Calculated properties

copper (Fm$\bar{3}$m), complex of two tantalum atoms replacing two copper atoms, 108-site supercell
functional: r²SCAN
Ta–Ta interatomic distance (most energetically favourable geometry identified): 2.68 Å